Simulation summary

Formula; Space group; Method; Speed of sound (shear waves, polycrystal) [km/s]; ΘD (elastic) [K]
CdHgZnSe3; C222, No. 21; PET-OMat-S (machine-learned potential); 1.729; 190.1